We ran PBEsol on perovskite BaTiO3 with 1 La for Ba and 1 K for Ba in 8 formula units (lowest arrangement found, stress-free, space group Cm, pseudocubic axes a ≤ b ≤ c, single domain at 0 K and fixed strain) (remark: the same calculation in r2SCAN+rVV10 missed its lab check; functionals disagree over twofold along one direction; the cell is polar, so this may be a frozen ferroelectric's response) and found that its mean static permittivity is 85.8, its static permittivity along a is 92.6, its static permittivity along b is 92.6 and its static permittivity along c is 72.3.
When Sn on Hf's site next to W on Hf's site in monoclinic HfO2 [P21/c] (in its lowest form at each charge) is calculated with HSE06 (remark: not checked against measurements), the relaxation volume (charge +1, Fermi level at the valence band top) is -3.8 Å³ and the relaxation volume (charge +1, Fermi level at the conduction band bottom) is -3.8 Å³.
We ran PBEsol on the band of the umbrella of CH3 bonded to N (6 modes per cell) at the reacting site after the step O-H* + HfCp(NMe2)3 → O-Hf(NMe2)3* + CpH on OH-terminated α-cristobalite SiO₂(101) with 4.9 single Si-OH groups per nm² (cell area 1.6 nm²) (remark: such values missed their lab check in r2SCAN+rVV10; the product may have lower forms) and found that its harmonic wavenumber (intensity-weighted mean) is 1372 cm-1.
When Ru_2 on Si(111):CH₃, one CH₃ per outermost Si atom (lowest total energy among the structures sampled, no cluster-surface reaction) is calculated with HSE06+D3(BJ)//r2SCAN+rVV10 (remark: the same calculation in r2SCAN+rVV10 missed its lab check; an atom lies within the surface; the lowest form lies wholly beneath the top layer; the flat form isn't level), the binding energy per atom against free atoms (positive if bound) is 4.81 eV.
When the V_C defect in 3C-SiC (spin state with total moment 0 μB for defect charge +2 and 1 μB for defect charge +1) is calculated with DD-r2SCAN, the transition level above valence band (+2/+1) is 1.85 eV and the transition level below conduction band (+2/+1) is 0.75 eV.
When the Ga_Zr-Fᵢ complex in monoclinic ZrO₂ [P2₁/c] (charge -1, spin 1/2, about C1 symmetry, nucleus: Zr with 7 O at 2.09 to 2.29 Å and 1 F at 2.15 Å, 2.22 Å from the atom with the most spin) is calculated with HSE06 (remark: this charge is never the stable one; the isotropic part is numerically unsure by about 3 MHz; the isotropic part lacks core polarization), the principal ⁹¹Zr hyperfine value (smallest in size) is 11.8 MHz, the principal ⁹¹Zr hyperfine value (middle in size) is 12.2 MHz and the principal ⁹¹Zr hyperfine value (largest in size) is 14.2 MHz.
We ran RPBE//rev-vdW-DF2 on Ti(cyclo[CCHCHCHCHCH])(C6H6) adsorbed on Si/Ti-terminated C54-TiSi2(131) (axes a < b < c) (remark: the same calculation in rev-vdW-DF2 missed its lab check) and found that its formation energy (against Ti(s), CH4(g) and H2(g)) is 13.42 eV.
When the Sr_Ga defect in β-Ga₂O₃ [C2/m] (octahedrally coordinated Ga site, q = -1, defect density 1e20 cm⁻³, without phonon-carrier scattering) is calculated with PBEsol (partly with r2SCAN force constants) + T-matrix and Boltzmann transport (remark: the same calculation in r2SCAN missed its lab check on dopants that give free carriers; the longest shear waves are probably too slow), the mean phonon-defect scattering rate from the mass change alone (1 THz) is 0.0063 ns⁻¹.
We ran r2SCAN+rVV10 on the ligand transfer F* + AlCl(CH3)2 → CH3* + AlFCl(CH3), which hands CH3 to a top Sn atom (originally bonded to 6 F) on SnF₄(001) slab (1.65 nm² surface cell) (remark: not checked against measurements) and found that its adsorption energy before reaction (negative if bound) is -0.92 eV, its reaction energy (from the separated reactants to the separated products) is -1.84 eV, its reaction energy (from the separated reactants to the adsorbed products, before desorption) is -3.04 eV and its desorption energy of the gaseous product is 1.20 eV.
When an O atom (neighbours In at 2.10 Å (which has 6 O), In at 2.18 Å (6 O), In at 2.19 Å (5 O), In at 2.64 Å (6 O)) in amorphous In-Ga-Zn oxide (In:Ga:Zn = 3:2:1) (defect-free, quenched sample 8, 1 eV broadening, energy scale calibrated to ZnO's measured peak) is calculated with r2SCAN with half a core hole (remark: not checked against measurements; a learned potential made the glass), the peak cross-section of the O K-edge absorption (1st of 2 peaks) is 1.13 Mb and the peak cross-section of the O K-edge absorption (2nd of 2 peaks) is 0.89 Mb.
When interstitial Pt in cubic La2O3 [Ia-3] is calculated with r2SCAN with HSE06 band edges (remark: a lower state may be missing; spin-orbit coupling matters here, and is left out; less sure for a partly filled d or f shell; r2SCAN misplaces the host's 4f levels; an unsure finite-size correction; the host's gap may be too narrow), the transition level above valence band (+4/+2) is 1.40 eV and the transition level below conduction band (+4/+2) is 3.52 eV.
We ran scalar-relativistic r2SCAN on the lutetium–tantalum neutral-atom pair in isolation (lowest unrestricted SCF solution located) and found that its net number of unpaired spins (1.2 Å apart) is 2, its net number of unpaired spins (1.3 Å apart) is 2, its net number of unpaired spins (2 Å apart) is 2 and its net number of unpaired spins (2.2 Å apart) is 2.
We ran ωB97M-V/SMD//B3LYP-D4 on the intermediate in the aqueous cleavage of the Si-Cl bond of Si(SiH3)3-Cl (a cluster model of silicon after a halogen's etch) by HF2⁻ (3 further explicit waters, etchant at 1 mol/L, associative path; at this point: adduct) and found that its Si-Cl Wiberg bond order (bond to the leaving group) is 0.25, its intrinsic atomic orbital charge on the central Si is 0.47 e, its intrinsic atomic orbital charge on the leaving Cl is -0.71 e and its Si-F Wiberg bond order (new bond) is 0.46.
When the reaction of HCl with Sc(OH)₂(H₂O)–NHSc(OH)₂(H₂O) (model compound for ScN) that cleaves the Sc–N linkage in aqueous solution (microsolvated by 3 additional H2O, c(preassociated etchant) = 1 mol/L, entering ligand first adds to the metal center) is calculated with LC-ωPBE-D3(BJ)/SMD//B3LYP-D4 (remark: this method missed its lab check; includes the metal's uptake of water; the metal may hold too few waters; forms with a further bridge, which can be much lower, were left out), the Gibbs energy of the first transition state relative to the separated reactants (Sc-Cl forms, 25 °C) is -82.4 kJ/mol and the Gibbs energy of the product complex relative to the separated reactants (25 °C) is -178.9 kJ/mol.
We ran r2SCAN on an O atom (bonded to 1 In, 1 Ga and 1 Zn; 2.78 Å from the defect) at an O vacancy holding two H (charge 0; as two H on metals; the missing O was bonded to 4 In; nearest metals In at 2.1 Å, In at 2.2 Å, In at 2.5 Å, In at 2.5 Å and Ga at 3.6 Å) in a-InGaZnO (In:Ga:Zn = 3:1:2) (remark: not checked against measurements; a learned potential made the glass; with the core hole its sign may differ) and found that its initial-state O 1s binding-energy shift (relative to its element's mean in the defect-free film) is -0.23 eV and its initial-state O 1s binding-energy shift (relative to the same atom without the defect) is 0.05 eV.
We ran optB88-vdW//rev-vdW-DF2 on the reaction RhCl3* → RhCl2* + Cl* on Al/Rh-terminated RhAl(110) precovered with 3.0 CH3CH(CH2)CH3 per nm² (1.01 nm² cell) (remark: the same calculation in rev-vdW-DF2 missed its lab check on clean surfaces' barriers; the layer rearranges into a higher form than its reference, and a lower one may exist; an adsorbed state may be short-lived; it may split as it lands) and found that its activation barrier from the adsorbed reactant is 0.19 eV.
When the Ir_Ga defect in GaP (ground-state structure at each charge state q) is calculated with DD-r2SCAN (remark: the spin is unsure; not checked against measurements), the relaxation volume (charge -1, Fermi level at the valence band top) is -2.9 Å³, the relaxation volume (charge -1, Fermi level at the conduction band bottom) is 0.0 Å³, the slope of the formation energy with tensile biaxial strain in the (001) plane (charge -1, Fermi level at the valence band top) is 18 meV/% and the slope of the formation energy with tensile strain under uniaxial stress along [110] (charge -1, Fermi level at the valence band top) is 9 meV/%.
We ran rev-vdW-DF2 on Si adsorbed on Pt(111) (Si at 2.1 at./nm², strongest binding site) and found that its largest displacement of a host atom is 0.11 Å and its strain energy of the host lattice is 0.11 eV.
We ran TASK on O-vacancy defect near the interface of an amorphous La₂O₃ film on amorphous SiO₂ (5.8 Å from interface 2 in a-La₂O₃, coordinated by 3 La) (remark: one site in one model; the glass itself may hold the carrier; the same calculation in HSE06 missed its lab check) and found that its transition level above valence band of amorphous La2O3 (+1/0) is 4.03 eV.
When polar orthorhombic (Pca21) ZrO₂ with Ca on 6.25% of the cation sites and Ta on 12.5% of the cation sites (zero stress, one Zr₂₆Ta₄Ca₂O₆₄ SQS supercell, coherent switching path through the t-phase) is calculated with PBEsol (remark: the same calculation in r2SCAN+rVV10 missed its lab check; real films switch at far lower fields), the intrinsic coercive field from the path's steepest slope (forward) is 9.7 MV/cm and the intrinsic coercive field from the path's steepest slope (backward) is 10.5 MV/cm.
When the second transition state in the aqueous cleavage of the Si-O bond of Si(OH)3-OTi(OH)3 (a cluster model of a silicate of Ti) by acid hydrolysis with H3O⁺ (3 further explicit waters, etchant at 1 mol/L, associative path; at this point: Si-O breaks) is calculated with B3LYP-D4/C-PCM, the Si-O distance (bond to the leaving group) is 2.256 Å and the magnitude of the imaginary frequency is 172 cm-1.
When the reaction Si2Cl6 → SiCl3* + SiCl3* (dissociative adsorption; SiCl3 = trichlorosilyl) on bare amorphous InGaZnO4 (1.16 nm² cell) is calculated with HSE06-D3(BJ)//r2SCAN+rVV10 (remark: one patch of a glass that a learned potential made), the theoretical gap of the thin slab with its surface states (before the step) is 2.99 eV, the highest occupied level of the slab (before the step, relative to vacuum) is -8.03 eV, the lowest unoccupied level of the slab (before the step, relative to vacuum) is -5.04 eV and the theoretical gap of the thin slab with its surface states (with the products adsorbed) is 3.01 eV.
We ran r2SCAN on migration of the Ni interstitial in cubic Y₂O₃ (path: the lowest for long-range travel, charge +2) (remark: not checked against measurements) and found that its migration barrier is 1.22 eV and its migration volume (positive if pressure raises the barrier) is 3.8 Å³.
When V_O near the a-SiO₂/a-InGaZnO₄ interface, model 2 (d_int = 1.2 Å (in a-InGaZnO₄, from interface #1)) is calculated with HISS (remark: one site in one model; one charge is only metastable; the defect moves or rebonds away from this site; an unsure charge correction; a lower structure may be missing; the same calculation in HSE06 missed its lab check), the transition level above valence band of amorphous InGaZnO4 (+2/+1) is 6.73 eV and the transition level above valence band of amorphous InGaZnO4 (+2/0) is 4.70 eV.
When the V_N (q = 0) defect in Ta₅N₆ [P6₃/mcm] (μ_N taken from the elemental phase) is calculated with RPBE on rescaled r2SCAN geometries (remark: not checked against measurements; the real crystal is probably full of vacancies, unlike this ideal one), the defect formation energy is 1.98 eV.
When a cluster of 5 Mn atoms on Ru(0001) precovered with 0.25 ML of O at hcp sites in a (2×2) pattern (energetically best mounded or standing shape) is calculated with r2SCAN+rVV10 (remark: the slab's magnetism may be an artefact), the shortest Mn-Mn distance within the cluster is 2.49 Å, the shortest distance to a surface O atom is 1.91 Å, the net Bader charge on the cluster is 2.26 e, the net Hirshfeld spin moment on the cluster is 5.1 μB and the adhesion energy against the free cluster frozen in this shape (positive if bound) is 10.62 eV.
We ran transition-state theory on rev-vdW-DF2//r2SCAN+rVV10 on the reaction Ge-H* + TiCl4 → Ge-TiCl3* + HCl (ligand exchange on a hydrogen-ended surface) on Ge(111), with one H on each top Ge atom (1.25 nm² surface cell) (remark: not checked against measurements) and found that its log10 of the rate of crossing the barrier in s⁻¹ (from the gas at 1 Torr, per free site, 100 °C) is -15.7, its log10 of the rate of crossing the barrier in s⁻¹ (from the gas at 1 Torr, per free site, 200 °C) is -12.0, its log10 of the rate of crossing the barrier in s⁻¹ (from the gas at 1 Torr, per free site, 300 °C) is -9.6, its log10 of the rate of crossing the barrier in s⁻¹ (from the gas at 1 Torr, per free site, 400 °C) is -7.9, its log10 of the rate constant of crossing the barrier in s⁻¹ (from the adsorbed state, 100 °C) is -7.9 and its log10 of the rate constant of crossing the barrier in s⁻¹ (from the adsorbed state, 200 °C) is -3.6.
We ran r2SCAN with HSE06 band edges on the C_N defect in ordered Ga₀.₁₂₅Al₀.₈₇₅N [Cm] (ordered alloy, substitution at a 2a site surrounded by 3 aluminum and 1 gallium atoms on average 1.91 Å away, grown to best favour this substitution, with carbon and nitrogen chemical potentials of 0 and -1.3 eV referenced to the pure elements) (remark: the defect may not keep this charge in a larger cell; an unsure finite-size correction; not checked against measurements) and found that its formation energy with Fermi level at valence band top (charge +4) is 2.70 eV.
We ran CCSD(T) with measured sublimation enthalpies and rev-vdW-DF2's formation energy of the solid on the reaction Ni(CH2CHCH2)Cp(g) + 4 SiH2I2(g) → NiSi2(s) + CpH(g) + 2 SiI4(g) + 3/2 C2H2(g) + 9/2 H2(g) and found that its reaction enthalpy at 298 K is 1.34 eV.
When the reaction Si-O + CH3OH → Si-OCH3 + H-O of one molecule with one Si-O bond in methyl-terminated OSG (SiCOH) with Me/Si = 1.0 (Si₂₂C₂₂O₃₃H₆₆ cell) (in the product state for one 1.64 Å bond selected for its low-energy transition state, attacked Si coordinated to 3 O and 1 C, leaving O to 2 Si at 127° to that bond) is calculated with r2SCAN+rVV10 (remark: the glass is a bond-switching model), the Bader charge of the attacked Si is 3.14 e, the Bader charge of the leaving O is -1.49 e, the Bader charge of the molecule's O is -1.38 e and the Bader charge of the transferred H is 0.65 e.
We ran r2SCAN on HSE06 geometries on the Pd_Ga defect in GaAs (charge 0, spin 3/2, about Td symmetry, nucleus: As with 4 Ga at 2.45 to 2.46 Å, 10.12 Å from the atom with the most spin, mean of 12 alike) (remark: the ground state is unsure; the isotropic part lacks core polarization; in a test radical the isotropic part was over 25% off the all-electron value) and found that its isotropic ⁷⁵As hyperfine coupling a is 4.35 MHz and its axial ⁷⁵As hyperfine coupling b (A∥ = a + 2b) is 0.88 MHz.
We ran r2SCAN on the Sc_Si defect in sinoite (Si₂N₂O) (ground-state structure at each charge state q) (remark: not checked against measurements) and found that its relaxation volume (charge +1, Fermi level at the valence band top) is 11.5 Å³ and its relaxation volume (charge +1, Fermi level at the conduction band bottom) is 22.1 Å³.